## WB<sub>4</sub>(10-11) surface [P6<sub>3</sub>/mmc]
r2SCAN meta-GGA results
specific surface energy: 3.0 J m-2

## Sr2Mg2CuAs3 [P63/mmc], (0001) surface
r2SCAN+rVV10 results
specific surface energy: 0.8 J m-2

## Zn2Sn2AsP3 [C2], (010) surface
r2SCAN meta-GGA results
specific surface energy: 0.9 J m-2

## FeSb<sub>8</sub>(BF<sub>4</sub>)<sub>7</sub>F<sub>36</sub>(120) surface [Pm]
r2SCAN+rVV10 results
specific surface energy: 0.1 J m-2